HISS gives a substitutional chlorine impurity (Cl_O) in amorphous InGaZnO4 prepared by melt quenching at 3 K/ps (remark: a learned potential made the glass; not checked against measurements; some of the neutral vacancies are shallow in r2SCAN, and may ionise in a larger cell) a standard deviation over sites of the Fermi level, counted upwards from the conduction band minimum, at which the ion takes two electrons and parts into a neutral O vacancy and a distant ion (charge +1) of 0.18 eV.

PBEsol on r2SCAN+rVV10 geometries predicts that RP Ba4Hf3O10 ((001) thin film, +2% in-plane biaxial strain, I4/mmm, ideal Ruddlesden-Popper setting with a ≤ b) (remark: this method missed its lab check; functionals give different space groups) has an electronic dielectric constant along a of 4.55, an ion-clamped dielectric constant along b of 4.55 and an ε∞ along c of 4.61.

detailed balance with unit sticking on rev-vdW-DF2 gives Al(N(CH3)2)Cl2 adsorbed on Al/Cu-terminated η2-CuAl(001) (axes b < c < a) (remark: this method missed its lab check on binding energies) a log10 of the desorption rate constant in s⁻¹ at 200 °C of -9.1, a log10 of the desorption rate constant in s⁻¹ at 300 °C of -4.4 and a log10 of the desorption rate constant in s⁻¹ at 400 °C of -1.1.

r2SCAN+rVV10 gives C2H4 on unpassivated hexagonal La2O3(0001) (adsorbed as the whole molecule, 0.83 per square nanometre) an adsorption energy (negative if bound) of -0.39 eV.